First-principles data

[ωB97X-D3(BJ)] product complex of the gas-phase protolysis Ni(acac)2 + HI → Ni(acac)I + Hacac, triplet; Hacac: acetylacetone (enol), acac: acetylacetonate: length of the Ni–O bond that is cleaved in the reaction = 2.03 angstrom, Ni–O Mayer BO (bond cleaved in the reaction) = 0.32, length of the H–I bond that is cleaved in the reaction = 4.96 angstrom, H–I Mayer BO (bond cleaved in the reaction) = 0.00, Ni-I bond distance (bond that forms during the reaction) = 2.50 angstrom, Ni-I Mayer bond order (bond formed by the reaction) = 0.94